DFT results

| formula | space group | case | theory | result |
|---|---|---|---|---|
| copper pyroarsenate (Cu$_2$As$_2$O$_7$) | C2/c, #15 | 300 K | DFT-r2SCAN | median free path of the heat carriers 11 nm; median phonon lifetime (heat-carrying modes) 4.1 ps |
| AuSiF$_6$ | P$\bar{1}$, #2 | 300 K | r2SCAN+rVV10 | median free path of the heat carriers 14 nm; median phonon lifetime (heat-carrying modes) 6.4 ps |
| ZnS$_2$O$_6$F$_2$ | P$\bar{3}$, #147 | 300 K | r2SCAN+rVV10 | median free path of the heat carriers 8.9 nm |
| ZnNiP4O12 | C2/c | at 300 K | r2SCAN+U | median free path of the heat carriers 18 nm; median phonon lifetime (heat-carrying modes) 6.1 ps |
| Na2BO2(OH) | Pnma | at 300 K | DFT-r2SCAN | median free path of the heat carriers 4.1 nm; median phonon lifetime (heat-carrying modes) 1.4 ps |
| quadruple perovskite LaCu$_3$Fe$_4$O$_{12}$ | - | 600 K | r2SCAN+U | median free path of the heat carriers 37 nm; thermal-conductivity-weighted median phonon group velocity 3.8 km/s; median phonon lifetime (heat-carrying modes) 10 ps |
| sodium bifluoride (NaHF$_2$) | R$\bar{3}$m, #166 | 300 K | DFT-r2SCAN | median free path of the heat carriers 12 nm; median phonon lifetime (heat-carrying modes) 4.1 ps |
| Sr$_2$GaNbO$_6$ | I4/m, #87 | 300 K | DFT-r2SCAN | median free path of the heat carriers 2.1 nm; thermal-conductivity-weighted median phonon group velocity 2.8 km/s; median phonon lifetime (heat-carrying modes) 0.75 ps |
| CdThMo$_3$O$_{12}$ | P6$_3$/m, #176 | 300 K | DFT-r2SCAN | median free path of the heat carriers 13 nm; median phonon lifetime (heat-carrying modes) 6.1 ps |
| sulfur trioxide (SO$_3$) | P2$_1$/c, #14 | 300 K | r2SCAN+rVV10 | median free path of the heat carriers 5.0 nm; median phonon lifetime (heat-carrying modes) 1.8 ps |
| quadruple perovskite CaCu$_3$Mn$_4$O$_{12}$ | - | 600 K | r2SCAN+U | median free path of the heat carriers 30 nm; median phonon lifetime (heat-carrying modes) 6.2 ps |
| YCu$_7$O$_{12}$ | Im$\bar{3}$, #204 | 300 K | DFT-r2SCAN | median free path of the heat carriers 79 nm; thermal-conductivity-weighted median phonon group velocity 3.8 km/s; median phonon lifetime (heat-carrying modes) 21 ps |
| Ti$_2$O(PO$_4$)$_2$ | P$\bar{1}$, #2 | 300 K | DFT-r2SCAN | median free path of the heat carriers 15 nm; median phonon lifetime (heat-carrying modes) 4.9 ps |
| PdSO3 | P21/m | at 300 K | r2SCAN+rVV10 | median free path of the heat carriers 32 nm; median phonon lifetime (heat-carrying modes) 8.1 ps |
| Cs2Al2O(AsO4)2 | P-1 | at 300 K | DFT-r2SCAN | median free path of the heat carriers 3.6 nm |
| Y$_3$Al$_3$Cr$_2$O$_{12}$ | Ia$\bar{3}$d, #230 | 600 K | r2SCAN+U | median free path of the heat carriers 47 nm; thermal-conductivity-weighted median phonon group velocity 4.3 km/s; median phonon lifetime (heat-carrying modes) 11 ps |